First-principles data

## oxygen vacancy (V_O) in the vicinity of the HfSiO4/Si(001) interface, 5.6 Å inside amorphous HfSiO4 from interface 1 between HfSiO4 and the upper (001) surface of Si, site with 1 Hf + 1 Si coordination
TASK results
remark: one site in one model; one charge is only metastable; the same calculation in HSE06 missed its lab check
(+1/0) charge transition level above the Si VBM: -0.58 eV

## B_Si–H near the SiO2-on-Si(001) interface, model 3, distance from interface 1 into the Si: 3.5 Å
HISS results
remark: one site in one model; the same calculation in HSE06 missed its lab check
(0/-1) charge transition level above the Si VBM: 1.19 eV